Calculated properties

intermetallic SrPtZn (space group P63/mmc, #194), same cell size and shape as BaPtZn / DFT-r2SCAN (remark: without LO-TO splitting) / highest optical phonon frequency at Γ 169 cm^-1